PBE0@PBE gives monoclinic GeSi<sub>3</sub>O<sub>8</sub> in P2/m a calculated bandgap energy of 6.67 eV.
DFT (PBEsol) gives Y2Co4Si3P in P4mm (-1% uniaxial strain along [110]) a net magnetization of 0.06 μB/atom.
DFT (r2SCAN) predicts that tetragonal KAuSe in P4/nmm has an E<sub>f</sub> of -0.57 eV per atom.
DFT (PBEsol) gives cubic Li<sub>6</sub>PO<sub>5</sub>Br in F-43m ((001)-plane biaxial strain: +1.5%, cell clamped out of plane) (remark: doubtful) a hole effective mass (harmonic mean over directions) of 2.499 m_0.
DFT (r2SCAN) gives tetragonal LaNi<sub>2</sub>N<sub>4</sub> in I4<sub>1</sub>/a a V/N of 11.6 Å3/atom.
DD-PBE0 gives orthorhombic CTe<sub>2</sub> in Pbcn (-2.4% (001) biaxial strain) a calculated minimum direct band gap of 1.565 eV.
PBEsol+DMFT gives tetragonal MnLi<sub>2</sub>SiTe<sub>4</sub> in I-42m (with the lattice vectors of MgLi<sub>2</sub>SiTe<sub>4</sub>) a largest screened d-shell local moment in the paramagnetic phase of 4.800 Bohr magnetons and a highest instantaneous on-site magnetic moment of the d electrons of 4.822 Bohr magnetons.
r2SCAN+rVV10 predicts that Nb6FeSb2 in P-62m (on the lattice of Nb6FeBi2) has an average DOS within approximately ±0.2 eV of the Fermi level of 0.670 states/eV per atom.
DFT (r2SCAN) gives monoclinic V<sub>2</sub>Co<sub>3</sub>Ni in C2 (remark: doubtful) a V/N of 11.4 Å3/atom.
DFT (r2SCAN) predicts that orthorhombic RuCoNiSi<sub>6</sub> in Imm2 (under 6 GPa) has an average DOS within approximately ±0.2 eV of the Fermi level of 0.298 states/eV per atom.
DFT (r2SCAN) gives orthorhombic MgIr<sub>2</sub>Sn<sub>2</sub> in Pmmn a ρ<sub>calc</sub> of 11.42 g/cm3, a mean distance to the closest neighbouring atom of 2.695 Å, a lattice parameter a of 4.317 Å, a unit-cell parameter b of 4.460 Å, a c-axis lattice parameter of 9.763 Å and a d<sub>min</sub>(Ir–any atom) of 2.661 Å.
DFT (LDA) gives tetragonal Ca<sub>3</sub>CuN<sub>2</sub>O in P4/mmm (under uniaxial strain of +1% in the [001] direction) a V/N of 14.2 Å3/atom.